{"compound": "AlRuMg", "space_group": "Pmmm, orthorhombic", "method": "r2SCAN-L", "D(E) averaged from about 0.2 eV below to about 0.2 eV above E_F [states/eV per atom]": 0.405, "Fermi velocity averaged over the Fermi surface [10⁵ m/s]": 6.186, "spin polarization P close to the Fermi level [%]": -6.80, "highest spin moment of any atom [μB]": 0.291}
{"compound": "YCsSe2", "space_group": "R-3m, rhombohedral", "method": "DFT-PBEsol", "remark": "without LO-TO splitting", "highest-frequency Γ mode without LO–TO splitting [1/cm]": 203}
{"compound": "Cd5MgS4Se2", "space_group": "Cm, monoclinic", "method": "DFT-r2SCAN", "direction-averaged hole mass m_h (harmonic mean) [m₀]": 0.445, "max. Γ phonon freq. (computed cell) [1/cm]": 324.1}
{"compound": "HfAuZn2", "space_group": "F-43m", "method": "DFT-r2SCAN", "formation energy [eV atom⁻¹]": -0.30}
{"compound": "SiC2N4", "space_group": "Pn-3m", "method": "DFT (LDA)", "formation energy [eV atom⁻¹]": -0.35}
{"compound": "Ga2CaS2Te2", "space_group": "C2, monoclinic", "method": "r2SCAN+D3(BJ)-ATM", "minimum optical phonon frequency ω_min at the Γ point (imaginary modes negative) [1/cm]": 48.38, "one-third of the trace of the high-frequency dielectric tensor": 5.936, "orientationally averaged refractive index in the long-wavelength limit": 2.436}
{"compound": "RhAgK2H6", "space_group": "P-3m1, trigonal", "system": "on the lattice of Rb2AgRhH6", "method": "HISS", "calculated min. direct gap [eV]": 3.659}
{"compound": "SnZnSSe", "space_group": "P2/m, monoclinic", "method": "PET-OMAD-S (machine-learned potential)", "K_0 [GPa]": 66}